Q: What does rev-vdW-DF2 give for an adlayer of NbCp on Si-terminated NbSi2(10-12) (2.05 nm² cell) (remark: the surface itself rearranges; lies above a mixture of thinner and denser layers in rev-vdW-DF2)?
A: The work function (4.4 per nm²) is 3.70 eV and the mean Bader charge per adsorbate (4.4 per nm²) is 0.44 e.

Q: What does ωB97M-V with measured sublimation enthalpies give for the reaction Al(CH3)3(g) + 1/3 [CuI]3(g) → Cu(s) + Al(CH3)2I(g) + CH3(g) (remark: this method missed its lab check)?
A: The reaction enthalpy at 298 K is 0.96 eV.

Q: What does LAK on r²SCAN geometries give for a Zn atom (bonded to 4 O; 2.50 Å from the defect) at interstitial H (charge +1; as a hydroxyl; nearest metals Zn at 2.5 Å, In at 2.6 Å, Zn at 2.6 Å, Zn at 2.6 Å and Zn at 2.6 Å) in amorphous In-Zn oxide (In:Zn = 1:3) (remark: such values missed their lab check; a learned potential made the glass)?
A: The quadrupole coupling C_Q of ⁶⁷Zn is -22.9 MHz.

Task: estimate the HSE result for interstitial germanium (Ge$_{\mathrm{i}}$) in zinc-blende Si$_{0.5}$Ge$_{0.5}$ (an ordered alloy, charge +1, spin 1/2, about Cs symmetry, nucleus: Ge with 4 Si at 2.40 to 2.43 Å, 3.18 Å from the atom with the most spin, mean of 2 alike) (remark: this charge is never the stable one; the isotropic part lacks core polarization).
Answer: isotropic ⁷³Ge hyperfine coupling a -14.2 MHz and axial ⁷³Ge hyperfine coupling b (A∥ = a + 2b) -0.61 MHz

Task: estimate the r²SCAN result for an N vacancy with added H near the interface of pseudomorphic Al0.25Ga0.75N on GaN(0001) (1.6 Å into the GaN from interface 1, the Ga face, (0001), of GaN against Al0.25Ga0.75N) (remark: one site in one model; not checked against measurements).
Answer: binding energy (positive if bound) relative to interstitial H 5.3 Å into the GaN (Fermi level at the CBM of GaN) 1.98 eV

Q: What does scalar-relativistic r²SCAN give for a free pair of neutral helium and gallium atoms (best candidate found for the electronic ground state)?
A: The energy of the next electron configuration found above the lowest (0.2 Å apart) is 0.85 eV, the energy of the next electron configuration found above the lowest (0.25 Å apart) is 0.72 eV, the energy of the next electron configuration found above the lowest (0.3 Å apart) is 0.67 eV, the energy of the next electron configuration found above the lowest (0.35 Å apart) is 0.64 eV, the energy of the next electron configuration found above the lowest (0.4 Å apart) is 0.58 eV and the energy of the next electron configuration found above the lowest (0.45 Å apart) is 0.46 eV.

Q: What does LAK + Boltzmann transport with a constant mean free path give for Hf$_2$Zn (space group I4/mmm, tetragonal) (relaxed using the r2SCAN functional) (remark: the same calculation in r2SCAN missed its lab check)?
A: The apparent carrier density from the size of the mean Hall coefficient at 295 K is 2.98 ×10²² cm⁻³ and the Hall mobility at 295 K per nm of mean free path is 1.60 cm²/(V s).

Task: estimate the r²SCAN+rVV10 result for Ti-substituted Pca2₁ ZrO$_2$, 6.25% of cation sites ((001) film, in-plane biaxial strain -2%, a single quasi-random Zr$_{30}$Ti$_2$O$_{64}$ configuration).
Answer: mean Born effective charge of Ti 5.26 e, mean Born effective charge of Zr 5.40 e and mean Born effective charge of O -2.70 e

Task: estimate the r²SCAN+rVV10//rev-vdW-DF2 result for the reaction Mo(N(CH3)2)* → Mo* + N(CH3)2* on Mo(110) precovered with 10.7 O per nm² (cell cross-section 1.12 nm^2) (remark: this method puts whole depositions too far uphill; the layer rearranges into a higher form than its reference, and a lower one may exist; the layer has a lower arrangement that the search missed).
Answer: reaction energy (each species adsorbed separately) 0.38 eV

Q: What does r²SCAN on HSE06 geometries give for nitrogen-site chlorine (Cl$_{\mathrm{N}}$) in wurtzite aluminium nitride (charge -1, spin 1/2, about Cs symmetry, nucleus: N with 4 Al at 1.88 to 1.99 Å, 1.99 Å from the atom with the most spin, mean of 2 alike)?
A: The quadrupole coupling eQVzz/h of ¹⁴N is -0.34 MHz and the net spin on the atom (in its Voronoi cell) is 0.031 electrons.

Task: estimate the transition-state theory on optB88-vdW//r²SCAN+rVV10 result for Hf(NO3)4 adsorbed on a full inhibitor layer of bis(dimethylamino)dimethylsilane (bound by SiMe2(NMe2)2 + H* → SiC4H12N* + C2H7N; 2.1 per nm²), less one molecule per cell, on non-crystalline SiO$_2$ with 4.1 surface OH groups per square nanometer (cell footprint 1.45 nm², gas pressure set to 10 Pa) (remark: not checked against measurements; one patch of a glass that a learned potential made; the reference layer relaxed to a lower form; the slab has a lower form; with estimated vibrations).
Answer: log10 of the equilibrium fractional coverage by the intact molecule, ignoring reactions (250 °C) -4.1

Task: estimate the ωB97M-V//r²SCAN+rVV10 result for the etch reaction ZrF4(s) + 4 CF3COOH(g) → Zr(CF3COO)4(g) + 4 HF(g) of bulk solid ZrF$_4$ (space group C2/c) (remark: only r2SCAN+rVV10 has a lab check's verdict).
Answer: overall reaction energy per atom removed 3.34 eV

Q: What does B2GP-PLYP-D3(BJ)//ωB97X-D3(BJ) give for the gas-phase dissociation 2-C4F8 → CF3CFCCF3 + F (parent molecule: (E)-octafluoro-2-butene) (remark: not checked against measurements)?
A: The bond dissociation energy at 0 K is 5.01 eV.

Q: What does rev-vdW-DF2 give for HCl on a NiSi(010) surface terminated by both Ni and Si atoms (indexed with b < a < c)?
A: The zero-point energy change on adsorption is 0.01 eV, the net Bader charge on the adsorbate is -0.06 e, the work function change on adsorption (one adsorbate per 1.16 nm²) is 0.03 eV and the highest harmonic wavenumber of the adsorbate is 2362 cm-1.

Q: What does transition-state theory on rev-vdW-DF2//r²SCAN+rVV10 give for the reaction PhCOOH → C7H5O2* + H* (by C-H scission; PhCOOH = benzoic acid) on pristine W(110) (cell footprint 1.13 nm², gas pressure set to 10 Pa) (remark: this method missed its lab check on sticking probabilities; with estimated vibrations)?
A: The log10 of the rate constant of the reaction from the adsorbed state in s⁻¹ (250 °C) is 5.5.

Q: What does ωB97M-V//ωB97X-D3(BJ) give for gaseous HfCp2Me⁻ (anion of: bis(cyclopentadienyl)(methyl)hafnium) (remark: more diffuse functions might bind the anion more)?
A: The ground-state spin multiplicity is 1.

Task: estimate the LAK + Boltzmann transport with a constant mean free path result for LaCu$_2$ (space group P6/mmm, hexagonal) (relaxed using the r2SCAN functional) (remark: the same calculation in r2SCAN missed its lab check; the mean Hall coefficient's sign depends on the scattering that is assumed).
Answer: ordinary weak-field Hall coefficient at 295 K (negative if electron-like) (field along a) 0.268 ×10⁻¹⁰ m³/C, ordinary weak-field Hall coefficient at 295 K (negative if electron-like) (field along c) -0.041 ×10⁻¹⁰ m³/C and ordinary weak-field Hall coefficient at 295 K (negative if electron-like) (averaged over directions) 0.165 ×10⁻¹⁰ m³/C

Q: What does harmonic transition-state theory on r²SCAN+rVV10//rev-vdW-DF2 give for the reaction MoH2Cp2* + H* → MoH2(Cp)* + CpH* on Si-terminated Mo3Si(110) (remark: the same calculation in rev-vdW-DF2 missed its lab check on barriers; the saddle is only one stage's, and another may be higher; DFT didn't follow the whole path)?
A: The log10 of the forward rate constant in s⁻¹ (200 °C, per site at unit coverages) is 6.2, the log10 of the forward rate constant in s⁻¹ (300 °C, per site at unit coverages) is 7.4, the log10 of the forward rate constant in s⁻¹ (400 °C, per site at unit coverages) is 8.3 and the log10 of the backward rate constant in s⁻¹ (300 °C, per site at unit coverages) is -6.3.

Task: estimate the GGA-PBEsol result for polar orthorhombic (Pca21) ZrO2 with Ce on 3.12% of the cation sites (stress-free, one quasi-random Zr31CeO64 cell) (remark: not checked against measurements).
Answer: mean optical permittivity 5.60

Task: estimate the r²SCAN result for a Zn atom (bonded to 4 O; 2.56 Å from the defect) at interstitial H (charge -1; as a hydroxyl; nearest metals Zn at 2.6 Å, In at 2.8 Å, In at 2.8 Å, Zn at 2.9 Å and Zn at 3.1 Å) in amorphous InGaZnO$_4$ with a low mass density of 4.75 g cm⁻³ (remark: such values missed their lab check; a learned potential made the glass; it may ionize in a larger cell; metals trap two of the electrons, and in HSE06 such forms are almost never as stable as charge +1).
Answer: quadrupole coupling C_Q of ⁶⁷Zn -16.5 MHz and field-gradient asymmetry η 0.47

Q: What does LAK ΔSCF on r²SCAN geometries give for an O atom (neighbours In at 2.06 Å (which has 5 O), In at 2.17 Å (5 O), In at 2.23 Å (5 O), In at 2.45 Å (6 O)) in In$_2$O$_3$ with an amorphous structure (quenched structure 2, no defects) (remark: not checked against measurements; a learned potential made the glass)?
A: The core-level O 1s binding-energy shift (relative to its element's mean in the defect-free film) is 0.21 eV.

Task: estimate the ωB97M-V//ωB97X-D3(BJ) result for the gas-phase dissociative ionization e⁻ + GeHI2 → GeHI + I⁺ + 2 e⁻ (remark: not checked against measurements).
Answer: thermochemical threshold energy at 0 K 11.63 eV

Q: What does unimolecular rate theory on PBE0-D3(BJ) give for gaseous MoO2Br2 (10 Pa in 100 Pa N$_2$) (remark: the same calculation in ωB97M-V missed its lab check on main-group rates)?
A: The log10 of an upper bound on the total one-step unimolecular decomposition rate in s⁻¹ (100 °C) is -32.3, the log10 of an upper bound on the total one-step unimolecular decomposition rate in s⁻¹ (200 °C) is -22.4, the log10 of an upper bound on the total one-step unimolecular decomposition rate in s⁻¹ (300 °C) is -16.1 and the log10 of an upper bound on the total one-step unimolecular decomposition rate in s⁻¹ (400 °C) is -11.7.

Q: What does r²SCAN give for vacant O site near the boundary between non-crystalline Al$_2$O$_3$ and non-crystalline SiO$_2$ (3-coordinated site (all Al) in amorphous Al$_2$O$_3$, 4.4 Å away from interface 1) (remark: one site in one model; the same calculation in HSE06 missed its lab check)?
A: The effective correlation energy U (charge -1) is -0.10 eV.